Simulation summary

r2SCAN+rVV10 gives a shorted capacitor of wurtzite ZnO (0001) between O-ended IrO2(101) electrodes (8 cation planes thick, rutile IrO2 strained to fit the film, abrupt single-domain model, at the interface that the polarization points away from) (remark: not checked against measurements) a number of contacts per unit area between film Zn and electrode O atoms of 5.5 per nm², a minimum distance between Zn in the film and O in the electrode of 1.96 Å, a mean contact distance between the film's zinc and the electrode's oxygen atoms of 1.99 Å, a number of contacts per unit area between film O and electrode Ir atoms of 8.3 per nm², a minimum distance between O in the film and Ir in the electrode of 1.96 Å and a mean contact distance between the film's oxygen and the electrode's iridium atoms of 2.01 Å.